{"compound": "monolayer GeBi2Te4 stacked on monolayer GaS", "method": "r²SCAN+rVV10", "binding energy between the layers [meV/Å²]": 13.3, "d_int [Å]": 3.58, "interface dipole [eV]": 0.00940}
{"compound": "monolayer Mo0.25W0.75Se2 stacked on monolayer WTeSe", "method": "r²SCAN+rVV10", "binding energy between the layers [meV/Å²]": 17.5, "d_int [Å]": 3.53, "interface dipole [eV]": -0.0131}
{"compound": "monolayer antimonene stacked on monolayer PtS2", "method": "r²SCAN+rVV10", "binding energy between the layers [meV/Å²]": 13.2, "d_int [Å]": 3.53, "interface dipole [eV]": -0.196}
{"compound": "SnS on ZrNBr", "method": "r²SCAN+rVV10", "binding energy between the layers [meV/Å²]": 14.6, "d_int [Å]": 3.50, "interface dipole [eV]": 0.0944}
{"compound": "monolayer WSi2N4 stacked on monolayer MoS2", "method": "r²SCAN+rVV10", "binding energy between the layers [meV/Å²]": 19.5, "d_int [Å]": 3.27, "interface dipole [eV]": -0.153}
{"compound": "MgI2 on BiITe", "method": "r²SCAN+rVV10", "binding energy between the layers [meV/Å²]": 9.63, "d_int [Å]": 3.88, "interface dipole [eV]": -0.0970}
{"compound": "monolayer CaI2 stacked on monolayer SnS2", "method": "r²SCAN+rVV10", "binding energy between the layers [meV/Å²]": 9.40, "d_int [Å]": 3.65, "interface dipole [eV]": -0.0468}
{"compound": "monolayer CaI2 stacked on monolayer GeSe", "method": "r²SCAN+rVV10", "binding energy between the layers [meV/Å²]": 12.0, "d_int [Å]": 3.58, "interface dipole [eV]": -0.136}
{"compound": "monolayer MgAl2Se4 stacked on monolayer BiOBr", "method": "r²SCAN+rVV10", "binding energy between the layers [meV/Å²]": 11.2, "d_int [Å]": 3.55, "interface dipole [eV]": 0.0331}
{"compound": "monolayer PtSe2 stacked on monolayer Cu2WS4", "method": "r²SCAN+rVV10", "binding energy between the layers [meV/Å²]": 13.7, "d_int [Å]": 3.27, "interface dipole [eV]": -0.00142}
{"compound": "TeO2 on ZrSe2", "method": "r²SCAN+rVV10", "binding energy between the layers [meV/Å²]": 14.3, "d_int [Å]": 3.09, "interface dipole [eV]": -0.0948}
{"compound": "monolayer MoSSe stacked on monolayer PtS2", "method": "r²SCAN+rVV10", "binding energy between the layers [meV/Å²]": 16.2, "d_int [Å]": 3.46, "interface dipole [eV]": -0.0940}